First-principles data

MACE-MPA-0 (machine-learned potential) gives CuIn4P4Se [R3m] a formation energy from the elements of -0.2 eV per atom. PET-OMat-S (machine-learned potential) predicts that Cd3HgZn2Te6 [Cm] has a formation energy from the elements of -0.4 eV per atom.